compound & symmetry & theory & result \\
\hline
SrZn2As2 & I4/mmm, tetragonal & DFT-r2SCAN & m_n* parallel to the (001) plane 0.18 m_e; electron effective mass m_e* along the c direction 1.1 m_e \\
K3In3SnS8 & R-3m, rhombohedral & r²SCAN+rVV10 & m_n* parallel to the (001) plane 0.41 m_e; electron effective mass m_e* along the c direction 0.72 m_e \\
CsK2BP2 & C2/c, monoclinic & r²SCAN+rVV10 & effective mass of electrons along the crystallographic b axis 0.45 m_e; electron m* at 4° relative to the a–b plane normal 0.54 m_e; effective mass m_n* for electrons 4° away from the a axis 0.81 m_e \\
Sr4Ti3MoO12 & C2/m, monoclinic & r²SCAN+U & effective mass of electrons along the crystallographic b axis 0.51 m_e; electron effective mass perpendicular to the ab plane 0.52 m_e; effective mass of electrons along the crystallographic a axis 9.8 m_e \\
ordered NaI0.2Cl0.8 & I4/m, tetragonal & r²SCAN+rVV10 & m_n* parallel to the (001) plane 0.38 m_e; electron effective mass m_e* along the c direction 0.37 m_e \\
Tl2Ag2ThS4 & C2/m, monoclinic & r²SCAN+rVV10 & m_e* at 21° from c 0.22 m_e; effective mass of electrons along the crystallographic b axis 0.37 m_e; electron effective mass at 13° from [101] 0.68 m_e \\
Gd3CmZr4O14 & R-3m & DFT-r2SCAN & m_n* parallel to the (001) plane 0.76 m_e; electron effective mass m_e* along the c direction 0.75 m_e \\
KLaZnS3 & Pnma, orthorhombic & DFT-r2SCAN & effective mass of electrons along the crystallographic b axis 0.72 m_e; effective mass of electrons along the crystallographic a axis 2.8 m_e; electron effective mass m_e* along the c direction 4.8 m_e \\
RbNaPoCl6 & P312, trigonal & r²SCAN+rVV10 & m_n* parallel to the (001) plane 2.2 m_e; electron effective mass m_e* along the c direction 1.3 m_e \\
CsErP4O12 & P2_1/c, monoclinic & DFT-r2SCAN & m_e* at 6° from c 0.51 m_e; effective mass of electrons along the crystallographic b axis 0.52 m_e; electron effective mass at 6° from the normal to the bc plane 0.54 m_e \\
C17H14O & P-1, triclinic & r²SCAN+rVV10 & effective mass m_n* for electrons 3° away from the a axis 4.7 m_e; effective electron mass at 17° to the b* axis 30 m_e; electron m* at 16° relative to the a–b plane normal 43 m_e \\
BaAs2O6 & P-31m & DFT-r2SCAN & m_n* parallel to the (001) plane 0.45 m_e; electron effective mass m_e* along the c direction 0.63 m_e \\
NaZnInF4 & P2_1/m, monoclinic & DFT-r2SCAN & electron effective mass perpendicular to the ab plane 0.51 m_e; effective mass of electrons along the crystallographic a axis 1.1 m_e; effective mass of electrons along the crystallographic b axis 1.6 m_e \\
C4H12CoN2O6S2 & P2_1/c, monoclinic & r²SCAN+rVV10 & effective mass of electrons along the crystallographic a axis 24 m_e \\
V2OF5 & P1, triclinic & r²SCAN+U & effective mass of electrons along the crystallographic a axis 3.7 m_e \\
Co2FeF8 & Fmm2, orthorhombic & r²SCAN+U & effective mass of electrons along the crystallographic a axis 5.1 m_e; effective mass of electrons along the crystallographic b axis 7.8 m_e \\
TlP4N7 & Pmn2_1, orthorhombic & DFT-r2SCAN & effective mass of electrons along the crystallographic a axis 0.93 m_e; effective mass of electrons along the crystallographic b axis 1.0 m_e; electron effective mass m_e* along the c direction 1.2 m_e \\
ordered Bi2Se0.5S2.5 & C2/m, monoclinic & r²SCAN+rVV10 & effective mass of electrons along the crystallographic b axis 0.14 m_e; electron effective mass m_e* along the c direction 0.17 m_e; effective electron mass along a* 3.1 m_e \\
CaC4O4 & I41/amd & DFT-r2SCAN & m_n* parallel to the (001) plane 3.2 m_e; electron effective mass m_e* along the c direction 1.7 m_e \\
Na3Ho2ScSe6 & C2/m, monoclinic & r²SCAN+rVV10 & effective mass of electrons along the crystallographic b axis 0.50 m_e; effective mass m_n* for electrons 7° away from the a axis 0.55 m_e; electron m* at 7° relative to the a–b plane normal 0.86 m_e \\
Zn4SeS3 & R3m & DFT-r2SCAN & m_n* parallel to the (001) plane 0.19 m_e; electron effective mass m_e* along the c direction 0.19 m_e \\
Cs3CoCl7 & P2_1/c, monoclinic & r²SCAN+U+rVV10 & effective mass m_n* for electrons 24° away from the a axis 2.3 m_e; electron effective mass at 14° from [101] 2.5 m_e \\
Rb3Nb2S11 & P2_1/c, monoclinic & r²SCAN+rVV10 & electron effective mass at 6° from the normal to the bc plane 4.0 m_e; effective mass of electrons along the crystallographic b axis 7.7 m_e; m_e* at 6° from c 13 m_e \\
Na2MgZnSb2 & Ibam, orthorhombic & r²SCAN+rVV10 & effective mass of electrons along the crystallographic a axis 0.26 m_e; electron effective mass m_e* along the c direction 0.46 m_e; effective mass of electrons along the crystallographic b axis 0.66 m_e \\